Calculated properties

We ran r2SCAN+rVV10 on the band of the antisymmetric C-H stretch of CH3 bonded to N (the higher in wavenumber of 2 such; 10 modes per cell) at the reacting site after the step Al-O-H* + Hf(NMe2)4 → Al-O-Hf(NMe2)3* + HNMe2 (earlier: AlMe3 monomer binds at O-H and loses Me as CH4, then H2O replaces the grafted group's Me with OH, releasing CH4 (twice)) on OH-terminated α-cristobalite SiO2(101) with 4.9 single Si-OH groups per nm² (A_cell = 1.6 nm²) (remark: not checked against measurements; the product may have lower forms) and found that its infrared intensity (per cell, field normal to the surface) is 110 km/mol.